First-principles data

Q: What does OFR2 give for In2Rh4NbTa3 [Amm2, no. 38] (+0.8% isotropic strain within the (010) plane)?
A: The mean density of states in a window of roughly ±0.2 eV centred on E_F is 0.738 states/eV per atom.

Q: What does DFT (PBEsol) give for TaPdIn [Cmcm]?
A: The mean density of states in a window of roughly ±0.2 eV centred on E_F is 0.421 states/eV per atom, the Voigt–Reuss–Hill shear modulus is 52.07 GPa, the Hill-averaged Young's modulus is 141.6 GPa, the polarization-averaged intraband plasma energy is 3.324 eV, the ρ × λ (directional average) is 19.99 10⁻¹⁶ Ω m² and the Poisson's ratio ν_H in the Hill approximation is 0.360.

Task: estimate the HSE06 hybrid DFT result for InNb5 [P-62m, no. 189].
Answer: mean density of states in a window of roughly ±0.2 eV centred on E_F 1.011 states/eV per atom

Task: estimate the r2SCAN meta-GGA result for Zn2Ca2Eu [Cmmm, no. 65].
Answer: mean density of states in a window of roughly ±0.2 eV centred on E_F 0.880 states/eV per atom, spin polarization near the Fermi level 4.93 % and maximum atom-resolved spin moment 7.098 μB